DFT results

Formula & Symmetry & System & Functional & Remark & Result \\
\hline
tetragonal SnHgK2Cl6 & P4/mmm, no. 123 & - & DFT (PBE) & - & DOS near EF (about ±0.2 eV) 0.081 states/eV per atom \\
orthorhombic NiFeB2 & Pmc21, no. 26 & (001) in-plane biaxial strain of +2.25% & revPBE & doubtful & DOS near EF (about ±0.2 eV) 0.168 states/eV per atom \\
orthorhombic InHfBaSi2 & Cmmm, no. 65 & - & revTPSS & - & DOS near EF (about ±0.2 eV) 0.401 states/eV per atom \\
cubic InAg2Mg & Fm-3m, no. 225 & constrained to the LiAg2In lattice & DFT (PBE) & - & DOS near EF (about ±0.2 eV) 0.198 states/eV per atom; avg. Fermi velocity vF 14.59 10⁵ m/s \\
MoNiSi & F-43m & - & DFT (PBE) & - & DOS near EF (about ±0.2 eV) 0.912 states/eV per atom; avg. Fermi velocity vF 1.978 10⁵ m/s; spin polarization near the Fermi level 25.20 %; maximum site-projected spin moment 1.112 μB \\
trigonal Mo3S4Se2 & P3m1, no. 156 & constrained to the Hf3S4Se2 lattice & rev-vdW-DF2 & doubtful & DOS near EF (about ±0.2 eV) 0.664 states/eV per atom \\
ThAu2Al2 & P4/nmm & +1.5% biaxial strain in the (110) plane & TPSS & - & DOS near EF (about ±0.2 eV) 0.410 states/eV per atom; E(ε) − E(0) 5.397 meV atom⁻¹; average in-plane stress (tensile positive) 2.812 GPa \\
monoclinic Mo2VSc & P2/m, no. 10 & under biaxial strain of +3% in the (010) plane, other dimensions fixed & DFT (PBEsol) & - & DOS near EF (about ±0.2 eV) 1.058 states/eV per atom; avg. Fermi velocity vF 3.523 10⁵ m/s; E(ε) − E(0) 30.15 meV atom⁻¹; average in-plane stress (tensile positive) 9.420 GPa \\
tetragonal FeSrCO2 & P4/mmm, no. 123 & (100) in-plane biaxial strain of +2.4% & DFT (PBEsol) & - & DOS near EF (about ±0.2 eV) 0.410 states/eV per atom; spin polarization near the Fermi level -11.04 %; maximum site-projected spin moment 2.152 μB; average in-plane stress (tensile positive) 5.673 GPa \\
rhombohedral VGaCGe & R3m, no. 160 & - & revPBE & - & DOS near EF (about ±0.2 eV) 0.618 states/eV per atom; avg. Fermi velocity vF 4.069 10⁵ m/s \\
LaTiAl2O6 & R32 & - & r2SCAN meta-GGA & - & DOS near EF (about ±0.2 eV) 0.271 states/eV per atom; spin polarization near the Fermi level 100 %; maximum site-projected spin moment 0.768 μB \\
NbMoN2 & P-6m2 & +2% biaxial strain in the (0001) plane & DFT (PBE) & - & DOS near EF (about ±0.2 eV) 0.485 states/eV per atom; avg. Fermi velocity vF 3.738 10⁵ m/s; E(ε) − E(0) 16.51 meV atom⁻¹; average in-plane stress (tensile positive) 12.21 GPa \\
trigonal MoReS2Te2 & P3m1, no. 156 & (0001) in-plane biaxial strain of +2% & optB88-vdW & - & DOS near EF (about ±0.2 eV) 0.654 states/eV per atom; E(ε) − E(0) 5.712 meV atom⁻¹; average in-plane stress (tensile positive) 1.915 GPa \\
cubic CuAg2Sn & Fm-3m, no. 225 & external pressure of 12 GPa & r2SCAN meta-GGA & - & DOS near EF (about ±0.2 eV) 0.202 states/eV per atom \\
SnSi2CGe2 & Imm2 & +1.5% shear strain between [001] and [100] & DFT (PBEsol) & - & DOS near EF (about ±0.2 eV) 0.235 states/eV per atom; E(ε) − E(0) 0.559 meV atom⁻¹; shear component of the stress tensor 0.647 GPa \\
hexagonal CoAg & P-6m2, no. 187 & - & DFT (PBE) & - & DOS near EF (about ±0.2 eV) 1.033 states/eV per atom; avg. Fermi velocity vF 3.297 10⁵ m/s; spin polarization near the Fermi level -70.58 %; maximum site-projected spin moment 1.772 μB \\
rhombohedral Zr4HfCN4 & R3m, no. 160 & (0001) in-plane biaxial strain of -1.5% & optB86b-vdW & - & DOS near EF (about ±0.2 eV) 0.312 states/eV per atom \\
cubic NiIrY2 & Fm-3m, no. 225 & - & DFT (PBE) & - & DOS near EF (about ±0.2 eV) 0.549 states/eV per atom; avg. Fermi velocity vF 5.912 10⁵ m/s \\
tetragonal AlCuTi2 & P4/mmm, no. 123 & applied [001]–[110] shear of +5.4% & DFT-LDA & - & DOS near EF (about ±0.2 eV) 1.002 states/eV per atom \\
Hf2S & P63/mmc & +1.5% biaxial strain in the (11-20) plane & PW91 & - & DOS near EF (about ±0.2 eV) 0.447 states/eV per atom \\
orthorhombic SnCuInAg & Pmn21, no. 31 & - & WC & - & DOS near EF (about ±0.2 eV) 0.359 states/eV per atom \\
monoclinic Ni2Co2SiGe3 & Pm, no. 6 & - & DFT (PBEsol) & - & DOS near EF (about ±0.2 eV) 0.419 states/eV per atom \\
WTiS2Se2 & - & atomically thin sheet & DFT (PBEsol) & - & DOS near EF (about ±0.2 eV) 0.591 states/eV per atom \\
LiCd3 & P63/mmc & - & optB86b-vdW & doubtful & DOS near EF (about ±0.2 eV) 0.296 states/eV per atom \\
trigonal Al2Co & P-3m1, no. 164 & external pressure of 8 GPa & r2SCAN meta-GGA & - & DOS near EF (about ±0.2 eV) 0.439 states/eV per atom; spin polarization near the Fermi level -19.07 %; maximum site-projected spin moment 0.899 μB \\
orthorhombic Sn2Al2Ba3 & Immm, no. 71 & (001) in-plane biaxial strain of +2.4% & MS2 & - & DOS near EF (about ±0.2 eV) 0.337 states/eV per atom \\
hexagonal ZrLu2Ba & P-6m2, no. 187 & - & rSCAN & - & DOS near EF (about ±0.2 eV) 1.037 states/eV per atom; avg. Fermi velocity vF 2.916 10⁵ m/s \\
orthorhombic Ni2CoFe & Pmmm, no. 47 & constrained to the FeCoPt2 lattice & r2SCAN meta-GGA & - & DOS near EF (about ±0.2 eV) 0.617 states/eV per atom; avg. Fermi velocity vF 4.242 10⁵ m/s; spin polarization near the Fermi level -52.87 %; maximum site-projected spin moment 3.219 μB \\
hexagonal MoN & P63mc, no. 186 & - & revPBE & - & DOS near EF (about ±0.2 eV) 0.720 states/eV per atom; avg. Fermi velocity vF 3.699 10⁵ m/s \\
Pb2RuNbO6 & P4/mmm & - & PW91 & - & DOS near EF (about ±0.2 eV) 0.275 states/eV per atom; spin polarization near the Fermi level -51.95 %; maximum site-projected spin moment 0.822 μB \\
monoclinic Ti2ZrHfSi4 & Pm, no. 6 & under uniaxial strain of +3% in the [001] direction & r2SCAN meta-GGA & - & DOS near EF (about ±0.2 eV) 0.295 states/eV per atom \\
Fe2CoCu & P2/m & +3.6% biaxial strain in the (001) plane, other dimensions held & DFT (PBE) & - & DOS near EF (about ±0.2 eV) 0.952 states/eV per atom; avg. Fermi velocity vF 2.781 10⁵ m/s; spin polarization near the Fermi level -62.71 %; maximum site-projected spin moment 2.666 μB; E(ε) − E(0) 32.63 meV atom⁻¹; average in-plane stress (tensile positive) 11.41 GPa \\